Q: What does GGA-PBEsol give for Au3Fe6IrRh2 (C2/m, No. 12)?
A: The bulk modulus is 201 GPa.